At the DFT (r2SCAN) level, Ti₂AlSi₃ (space group #38) shows a spin polarisation of the current, negative for the minority spin of 0.00 %, a lowest plasma frequency of any direction of 2.61 eV, a highest plasma frequency of any direction of 4.20 eV, a resistivity times mean free path of 22.2 10⁻¹⁶ Ω m², a resistivity times mean free path, along the best axis of 15.2 10⁻¹⁶ Ω m² and a resistivity times mean free path, along the worst axis of 30.6 10⁻¹⁶ Ω m².

According to DFT (r2SCAN), Cu₂PSe₃ (space group #44) has a spin polarisation of the current, negative for the minority spin of 0.00 %, a lowest plasma frequency of any direction of 0.91 eV, a highest plasma frequency of any direction of 4.80 eV, a resistivity times mean free path of 42.1 10⁻¹⁶ Ω m², a resistivity times mean free path, along the best axis of 18.2 10⁻¹⁶ Ω m² and a resistivity times mean free path, along the worst axis of 140.9 10⁻¹⁶ Ω m².

According to DFT (r2SCAN), TiReSi (space group #189) has a spin polarisation of the current, negative for the minority spin of 0.00 %, a lowest plasma frequency of any direction of 1.74 eV, a highest plasma frequency of any direction of 3.15 eV, a resistivity times mean free path of 35.7 10⁻¹⁶ Ω m², a resistivity times mean free path, along the best axis of 19.6 10⁻¹⁶ Ω m² and a resistivity times mean free path, along the worst axis of 60.7 10⁻¹⁶ Ω m².

At the DFT (r2SCAN) level, tetragonal pentavanadium trisilicide shows a spin polarisation of the current, negative for the minority spin of 0.00 %, a lowest plasma frequency of any direction of 1.89 eV, a highest plasma frequency of any direction of 2.19 eV, a resistivity times mean free path of 26.8 10⁻¹⁶ Ω m², a resistivity times mean free path, along the best axis of 26.5 10⁻¹⁶ Ω m² and a resistivity times mean free path, along the worst axis of 26.9 10⁻¹⁶ Ω m².